Q: What does r²SCAN give for w-BN [P63mc] (-2.25% biaxial strain in the (0001) plane)?
A: The strain energy E_s is 22.31 meV per atom and the mean in-plane stress (negative in compression) is -27.55 GPa.